crystal	space group	case	method	remark	result
elemental silicon-I	-	Feᵢ defect, charge +1, spin 3/2, about C3v symmetry, nucleus: Si with 4 Si at 2.33 to 2.35 Å, 4.8 Å from the atom with the most spin	DD-PBE0 on HSE06 geometries	-	integrated spin magnetization in the atom's Voronoi volume 0.030 electrons
4H-carborundum	-	(Cl_C–Oᵢ) defect complex, 4H polytype, charge 0, spin 1/2, on the quasi-cubic site of C, about Cs symmetry, nucleus: Si with 3 C at 1.85 Å, 1 Cl at 2.21 Å and 2 Si at 2.59 Å, with the most spin	PBEsol on HSE06 geometries	-	integrated spin magnetization in the atom's Voronoi volume 0.274 electrons
monoclinic HfO2	P21/c	C on O's site next to F on O's site, charge 0, spin 1/2, on the O site with 4 Hf at a mean 2.20 Å and the O site with 3 Hf at a mean 2.08 Å, about C1 symmetry, nucleus: Hf with 5 O at 2.02 to 2.27 Å, 1 C at 2.19 Å and 1 F at 2.34 Å, 2.19 Å from the atom with the most spin	HSE06 hybrid DFT	this charge is never the stable one	integrated spin magnetization in the atom's Voronoi volume 0.028 electrons; Ns↑ − Ns↓ in the atom's PAW sphere 0.001 electrons; Np↑ − Np↓ in the atom's PAW sphere 0.002 electrons; integrated d spin density inside the atomic PAW sphere 0.020 electrons